crystal	symmetry	case	method	remark	result
orthorhombic Al3Ga2N5	No. 44	sheared by +4.5% between the [001] and [100] axes	mBJ	-	CBM effective mass 0.30 m_e
tetragonal Co8Mn	No. 139	-	vdW-DF2	doubtful: it includes the strain energy of another functional's geometry	E_f 0.06 eV/atom